Simulation summary

[r2SCAN] AuCl₆Cs₂Sb [Fm3̄m], in the Cs₂AgSbCl₆ lattice: average nearest-neighbor distance ⟨d_NN⟩ = 2.883 Å, average of the 6 shortest interatomic distances from the Au site = 2.694 Å
[PBEsol] O1-LiS₂Ti, (112̄0) in-plane biaxial strain of +1.6%, no out-of-plane cell relaxation: average nearest-neighbor distance ⟨d_NN⟩ = 2.482 Å, shortest Li–neighbor distance in the first coordination shell = 2.572 Å, distance from lithium to the furthest atom in its first coordination sphere = 2.582 Å
[PBEsol] NiWMoAl [F-43m], on the lattice of TiWMoAl: average nearest-neighbor distance ⟨d_NN⟩ = 2.708 Å, average of the 8 shortest interatomic distances from the Ni site = 2.708 Å
[r2SCAN] antifluorite Rb₂Se, (001) in-plane biaxial strain of +1.5%, no out-of-plane cell relaxation: average nearest-neighbor distance ⟨d_NN⟩ = 3.522 Å, shortest Rb–neighbor distance in the first coordination shell = 3.522 Å, distance from rubidium to the furthest atom in its first coordination sphere = 3.522 Å